Calculated properties

Rh(PF3)2* dissociation into Rh(PF3)* and PF3* on Rh(100) was studied in harmonic transition-state theory on RPBE//rev-vdW-DF2 (remark: a ligand is bound by another atom than usual; an earlier saddle may be higher), where its log10(k_f/s⁻¹) at 200 °C equals 13.0, its log10(k_f/s⁻¹) at 300 °C equals 13.1, its log10(k_f/s⁻¹) at 400 °C equals 13.1 and its log10 of the reverse rate constant in s⁻¹ at 300 °C, per site at unit coverages equals 10.0.
Al on Si's site next to C on N's site in Si2N2O in Cmc21 (charge 0) was studied in r²SCAN (remark: such values missed their lab check), where its Si 2p binding energy shift relative to defect-free bulk in the initial-state approximation (single atom 3.0 Å from the defect centre) equals -0.25 eV, its O 1s binding energy shift relative to defect-free bulk in the initial-state approximation (single atom 3.1 Å from the defect centre) equals 0.38 eV, its N 1s binding energy shift relative to defect-free bulk in the initial-state approximation (single atom 3.1 Å from the defect centre) equals 0.17 eV, its O 1s binding energy shift relative to defect-free bulk in the initial-state approximation (single atom 3.3 Å from the defect centre) equals 0.42 eV, its initial-state Si 2p core-level binding-energy shift relative to the perfect crystal (single atom 3.5 Å from the defect center, lower value of the 2 inequivalent sites at that distance) equals -0.50 eV and its initial-state Si 2p core-level binding energy shift relative to the pristine crystal for an atom 3.5 Å from the defect center (higher value of 2 inequivalent site types at that distance) equals -0.42 eV.
A Ga atom (bonded to 5 O; 3.67 Å from the defect) at an O vacancy holding one H (charge -1; as H on metal; the missing O was bonded to 3 In and 1 Zn; nearest metals In at 1.6 Å, In at 2.0 Å, Zn at 2.1 Å, In at 2.7 Å and In at 3.4 Å) in amorphous indium gallium zinc oxide with an atomic ratio of In:Ga:Zn = 5:1:3 was studied in LAK on r2SCAN geometries (remark: such values missed their lab check; a learned potential made the glass; it may ionize in a larger cell; metals trap two of the electrons, and in HSE06 such forms are almost never as stable as charge +1), where its ⁷¹Ga quadrupolar coupling constant C_Q equals -25.0 MHz.
A surface Ti atom (bonded to 5 O, and to Br of the adsorbate; 1.6 Å below the adsorbate-free surface's top heavy atom; one of 4 alike) beside intact adsorbed HfBr4 on hydroxylated anatase TiO2(001) at a terminal OH coverage of 4.7 nm⁻² (adsorption density 0.78 nm⁻²) was studied in r2SCAN ΔSCF on r2SCAN+rVV10 geometries (remark: its lab check passed, but had no case like this; the real surface's full reconstruction is left out; its calibration, in a metal, may not carry over; less sure, as electrons probably drifted into a level that the hole pulls down; less sure for a transition metal in a compound), where its BE(Ti 2p3/2) relative to E_vac of the surface prior to adsorption (single-line experimental calibration) equals 463.00 eV.
Zn-on-Hf substitutional defect near the amorphous HfO2/amorphous InGa3Zn2O8 heterointerface (a-HfO2 side, 1.3 Å from interface 2, site with 6 O nearest neighbors) was studied in TASK (remark: one site in one model; involves a charge at which the stack's own anions bond to each other; not converged with the cell's size; the same calculation in HSE06 missed its lab check), where its (+2/-2) charge transition level above the a-InGa3Zn2O8 VBM equals 0.35 eV.
Within HSE06, iron in an interstitial position (Fe_i) in 2H-MoS2 in #194 (atoms exchanged with reservoirs of the pure elements) (remark: a lower state may be missing; a hybrid suits this metal reservoir poorly; not checked against measurements) is found to have a formation energy at the VBM for charge state +2 of 0.19 eV.
Within PBEsol on HSE06 geometries, Fe on In's site in zinc-blende InP in F-43m (charge -1, spin 2, about D2d symmetry, nucleus: P with 4 In at 2.56 to 2.57 Å, 6.42 Å from the atom with the most spin, mean of 4 alike) (remark: a mean over unlike nuclei or directions; another electronic state than HSE06's; the isotropic part lacks core polarization; in a test radical the isotropic part was over 25% off the all-electron value) is found to have a ³¹P Fermi contact hyperfine constant of 5.90 MHz and a dipolar ³¹P hyperfine coupling T (A∥ = A_iso + 2T) of 0.88 MHz.
The removal of one surface atom as GeBr2(g) on Ge(110), H-capped at every top Ge atom, with Br in place of 4.4 H per nm² (A = 1.36 nm² per surface cell) was studied in RPBE//r2SCAN+rVV10 (remark: not checked against measurements; an upper bound), where its energy cost of removal at the easiest site found, with any ligands abstracted from the surface equals 1.40 eV.